First-principles data

| crystal | symmetry | system | theory | remark | result |
|---|---|---|---|---|---|
| zinc-blende ZnSe | - | point defect Ru<sub>Zn</sub> | r2SCAN with HSE06 band edges | - | emission width at 300 K (electron capture at charge +1) 0.30 eV |
| CaFe2O4-type magnesium aluminate (201) surface | - | terminated by Al over O, from the bulk band edges | r2SCAN | - | ionization potential 8.1 eV |
| PtGe<sub>2</sub>Te<sub>2</sub>Se<sub>2</sub> (001) surface | C2/m, monoclinic | terminated by Se over GeTe, from the bulk band edges | r2SCAN+rVV10 | - | ionization potential 5.3 eV |
| SrCuScSe<sub>2</sub>S | Cmcm, orthorhombic | point defect V<sub>Se</sub>, growth conditions most conducive to defect formation | r2SCAN with HSE06 band edges | further charges may be stable | formation energy with Fermi level in mid gap 2.42 eV |
| TiIrPtAl (001) surface | I-4m2, tetragonal | terminated by IrPt over TiAl | r2SCAN | - | work function 4.8 eV |
| AgAuIn<sub>2</sub>O<sub>4</sub> | P-6m2, hexagonal | - | r2SCAN with HSE06 band edges | only lower bounds | p type limit above valence band -2.84 eV; n type limit below conduction band -0.43 eV |
| pyrochlore scandium disilicate | Fd-3m, cubic | point defect V<sub>Sc</sub><sup>0</sup>, Sc-rich | r2SCAN | - | unrelaxed formation energy 14.31 eV; change of net moment 3 μB |
| AgZn<sub>3</sub>GaS<sub>5</sub> | P1, triclinic | point defect V<sub>Ga</sub>, 1a site (0.01, 0.19, 0.6), most favorable growth conditions for the defect | r2SCAN with HSE06 band edges | further charges may be stable | formation energy with Fermi level at valence band top (charge +2) 1.39 eV; formation energy with Fermi level at valence band top (charge +1) 1.54 eV; formation energy with Fermi level at valence band top (charge 0) 2.48 eV; formation energy with Fermi level at valence band top (charge -1) 3.37 eV; formation energy with Fermi level at valence band top (charge -2) 4.98 eV; formation energy with Fermi level at valence band top (charge -3) 6.81 eV |
| half-Heusler TaCoSn (311) surface | - | terminated by half a layer of Sn over Co, from the bulk band edges | r2SCAN | - | electron affinity 3.8 eV |
| Rb<sub>2</sub>PdSe<sub>2</sub> (011) surface | Immm, orthorhombic | terminated by Rb over Se, from the bulk band edges | r2SCAN+rVV10 | - | ionization potential 3.3 eV |
| zinc-blende indium phosphide | - | vanadium interstitial migration, q=+3, unpaired electrons: 2 | r2SCAN | The program warned of excitonic_instability at the lowest form or on the highest hop, so an electronic state may not be the lowest | migration barrier (in all three dimensions) 1.23 eV |
| AgMo6S8 | R-3 | - | r2SCAN | - | volume 18 Å³ per atom |